DFT results

PBEsol run on rhombohedral RhCo₄(101̄1) surface in R3̄m, #166, d_slab = 8.8 Å finished: surface energy γ = 2.72 J/m^2
r²SCAN+rVV10 run on monoclinic Mn₃TeO₈ in P2, #3, point defect Liᵢ⁰, pure-element reservoirs, 24-atom supercell (remark: doubtful: it includes the strain energy of another functional's geometry) finished: ΔE_f = -2.42 eV